{"formula": "ruthenium diffusion along the (001) Σ5 twist boundary in fcc Rh", "xc": "PBEsol", "remark": "the same calculation in r2SCAN missed its lab check; may depend on the cell's width; not relaxed in its magnetic state", "change in diffusion activation energy from bulk to boundary (direction of lowest activation energy) [eV]": -2.17, "activation energy in the easiest direction minus the bulk value, plus the segregation energy [eV]": -2.24}
{"formula": "Ru diffusion along the Rh(111)/N-terminated TiN(111) coincidence interface", "case": "16:13 coincidence cell, rotation angle 13.9°, TiN strained by -0.4% and -0.4%", "xc": "RPBE", "remark": "the same calculation in r2SCAN missed its lab check; an idealized interface; not relaxed in its magnetic state", "change in diffusion activation energy from bulk to boundary (direction of lowest activation energy) [eV]": -1.58, "activation energy in the easiest direction minus the bulk value, plus the segregation energy [eV]": -1.67}